Within r²SCAN-D4//ωB97X-D3(BJ), the product complex of the gas-phase ligand exchange TaH2Br3 + AlH3 → TaH3Br2 + AlH2Br (singlet) (remark: not checked against measurements) is found to have a ΔH_298 with respect to the isolated reactants of -165.6 kJ/mol.
the product complex (PC) for the ligand exchange WH$_{3}$(O)Cl(g) + AlH$_{3}$(g) → WH$_{4}$(O)(g) + AlH$_{2}$Cl(g) (multiplicity = 1) was studied in PBE0-D3(BJ)//ωB97X-D3(BJ) (remark: not checked against measurements), where its ΔH_298 with respect to the isolated reactants equals -161.7 kJ/mol.
Within r²SCAN-D4//ωB97X-D3(BJ), an intermediate in the gas-phase ligand-exchange reaction WOF$_{4}$ + AlI$_{3}$ → WOF$_{3}$I + AlFI$_{2}$ (singlet, containing both reactant and product bonds, off the reaction pathway) (remark: not checked against measurements) is found to have a ΔH_298 with respect to the isolated reactants of -77.5 kJ/mol.
the product complex of the gas-phase ligand exchange Rh(acac)(cod) + BCl3 → Rh(cod)Cl + BCl2OC(CH3)(CHC(CH3)(O)) (singlet; acac: acetylacetonate, cod: 1,5-cyclooctadiene) was studied in PBE0-D3(BJ)//ωB97X-D3(BJ) (remark: not checked against measurements), where its ΔH_298 with respect to the isolated reactants equals -145.8 kJ/mol.
Within ωB97M-V//ωB97X-D3(BJ), the reactant complex of the gas-phase oxidative addition IrCp + CH3CH2I → Ir(C2H5)CpI (spin triplet) (remark: not checked against measurements; strong spin-orbit coupling is left out) is found to have a ΔH_298 with respect to the isolated reactants of -143.9 kJ/mol.
the reactant complex of the gas-phase protolysis Hf(CH3O)3F + CH3OH → Hf(CH3O)4 + HF (singlet) was studied in PW6B95-D3(BJ)//ωB97X-D3(BJ) (remark: not checked against measurements), where its ΔH_298 with respect to the isolated reactants equals -52.4 kJ/mol.
Within r²SCAN-D4//ωB97X-D3(BJ), an intermediate of the gas-phase ligand exchange Rh(CH3)3F3 + Al(CH3)3 → Rh(CH3)4F2 + Al(CH3)2F (doublet, whose only reacting bonds are the old Rh-F and the new Al-F) (remark: not checked against measurements; a species has a lower, rearranged form) is found to have a ΔH_298 with respect to the isolated reactants of -288.0 kJ/mol.
the product complex of the gas-phase protolysis Pt(MeCp)(CH3)3 + PH3 → Pt(CH3)3(PH2) + MeCpH (singlet; MeCpH: 1-methylcyclopentadiene) was studied in PBE0-D3(BJ)//ωB97X-D3(BJ) (remark: not checked against measurements), where its ΔH_298 with respect to the isolated reactants equals 28.3 kJ/mol.